First-principles data

formula; case; functional; remark; result
Si; manganese interstitial adjacent to substitutional boron (Mn(i)–B(Si)), charge +1, spin 5/2, about C3v symmetry, nucleus: Mn with 1 B at 2.21 Å and 9 Si at 2.48 to 2.82 Å, part of the defect and with the most spin; HSE06 hybrid DFT; -; "Voronoi spin population of the atom 4.124 electrons; site-projected net spin of s character (PAW sphere) 0.027 electrons; p-projected spin magnetization within the atom's PAW sphere 0.032 electrons; d-projected spin magnetization within the atom's PAW sphere 3.956 electrons"
gaseous WF5Cl; name: chloropentafluorotungsten; CCSD(T)//ωB97X-D3(BJ); not checked against measurements; "ionization energy without geometry relaxation 12.92 eV; adiabatic ionization energy 11.64 eV; VEA 3.06 eV; EA_adiab 3.50 eV; anion vertical electron detachment energy (VEDE) 3.87 eV"
amorphous SiO2 with a monoclinic HfO2(001) overlayer; "Si atom (bonded to 4 O at 1.59 to 1.66 Å; 1.5 Å from the defect's centre; 1.0 Å into the amorphous SiO2 from the interface) at an O vacancy (charge +2; 0.2 Å into the monoclinic HfO2 from the interface) in a stack"; HSE06 ΔSCF; "atoms' shifts narrowly missed their lab check; one small model of the interface; includes a wider rearrangement of the stack; atoms move off their sites; the defect has rebonded away from its first site; not converged with the cell's size; the frozen core made Si's shifts 12% too large in test molecules"; change in the same atom's Si 2p binding energy on introducing the defect 0.52 eV
amorphous In-Ga oxide (In:Ga = 1:5); "O atom (neighbours Ga at 1.91 Å (which has 5 O), In at 2.12 Å (6 O), In at 2.13 Å (5 O); 2.78 Å from the defect) at an O vacancy (charge 0; the missing O was bonded to 1 In and 2 Ga; nearest metals In at 1.5 Å, Ga at 1.8 Å, Ga at 2.5 Å, Ga at 3.4 Å and Ga at 3.7 Å)"; r²SCAN ΔSCF; "not checked against measurements; a learned potential made the glass"; O 1s core-level shift (CLS) from the mean O binding energy in the pristine film -0.59 eV
amorphous InGaZnO_x (In/Ga/Zn molar ratio 4/2/3); "O atom (neighbours Zn at 2.02 Å (which has 4 O), Zn at 2.07 Å (4 O), In at 2.16 Å (4 O), In at 2.19 Å (5 O); 2.82 Å from the defect) at an O vacancy (charge +1; the missing O was bonded to 2 In and 2 Zn; nearest metals In at 2.0 Å, Zn at 2.2 Å, Zn at 2.6 Å, In at 3.2 Å and In at 3.5 Å)"; HSE06 on r²SCAN geometries; "not checked against measurements; a learned potential made the glass; it may ionize in a larger cell; this form is never the stable one in HSE06"; "¹⁷O a_iso -116 MHz; oxygen-17 principal hyperfine parameter A of smallest magnitude -103 MHz; oxygen-17 principal hyperfine parameter A of intermediate magnitude -104 MHz; ¹⁷O hyperfine principal value (largest in magnitude) -141 MHz"
MoO2(acac)2 adsorbed on Mo(321); acac: acetylacetonate; RPBE//rev-vdW-DF2; "the same calculation in rev-vdW-DF2 missed its lab check on binding energies; some starts fell apart, so it may be short-lived"; "ΔG_ads (harmonic approximation, 200 °C, 10 Pa) -1.67 eV; ΔG_ads (harmonic approximation, 300 °C, 10 Pa) -1.31 eV; ΔG_ads (harmonic approximation, 400 °C, 10 Pa) -0.96 eV"
H interstitial at the (211) twin boundary of C11b-type MoSi2; one solute atom per 0.85 nm²; RPBE; not checked against measurements; Rice-Wang change in cleavage work per impurity atom (negative when embrittling), impurity at its minimum-energy site on either cleaved surface -0.94 eV
cubic In2O3; titanium dopant on an indium site (TiIn), C2-symmetric In site, charge +1; DFT (PBEsol); -; "on-site force constant of Ti along the softest direction 17.2 eV/Å²; Ti self-force constant in the principal direction of intermediate stiffness 18.3 eV/Å²; Ti self-force constant along the stiffest principal axis 18.5 eV/Å²"
gaseous Ru(CO)2(PH3); name: dicarbonyl(phosphine)ruthenium; ωB97M-V without VV10//ωB97X-D3(BJ); not checked against measurements; mean static electronic polarisability 15.4 Å3
clean ruthenium (0001) surface; "tetrakis(dimethylamido)hafnium adsorbed on a full inhibitor layer of benzaldehyde (bound by benzaldehyde → C7H5O* + ½ H2; 2.5 per nm²), 1.57 nm² cell"; transition-state theory on r²SCAN+rVV10; "not checked against measurements; with estimated vibrations"; "Arrhenius E_des for intact molecular desorption at 250 °C 0.82 eV; lg(A/s⁻¹) for desorption of the undissociated molecule, T = 250 °C 19.1; lg(k_des/s⁻¹), molecular desorption, T = 150 °C 9.3; lg(k_des/s⁻¹), molecular desorption, T = 250 °C 11.2; lg(k_des/s⁻¹), molecular desorption, T = 350 °C 12.4"
OH-terminated a-MoO3 (4.1 OH/nm²) as a model for molybdenum native oxide; "reaction MoCl5 → MoCl4* + Cl* at a full inhibitor layer of aniline (bound by aniline + OH* → C6H6N* + H2O; 2.7 per nm²), less one molecule per cell,, 1.46 nm² cell, gas at 10 Pa"; transition-state theory on optB88-vdW//r²SCAN+rVV10; "not checked against measurements; a structure isn't fully relaxed; from a constrained structure, not a true saddle; one patch of a glass that a learned potential made; with estimated vibrations"; log10 of the forward rate constant from the adsorbed state (s⁻¹) at 400 °C 4.6
an isolated pair of neutral Rb and Hf atoms; lowest electronic state found, relative to the separate atoms; scalar-relativistic MP2; "not checked against measurements; lacks spin-orbit coupling, which matters here"; "interatomic potential energy U(r) at r = 1.1 Å 143.9 eV; interatomic potential energy U(r) at r = 1.2 Å 95.51 eV; interatomic potential energy U(r) at r = 1.3 Å 64.64 eV; interatomic potential energy U(r) at r = 1.4 Å 44.19 eV; interatomic potential energy U(r) at r = 1.5 Å 30.54 eV; interatomic potential energy U(r) at r = 1.6 Å 21.21 eV"